Computed values

dicesium telluride(001) surface (No. 62), 11.4 Å slab; DFT (PBEsol); electron affinity: 1.30 eV [measured: Cs2Te (Pnma): electron affinity 0.2 eV (p-type)]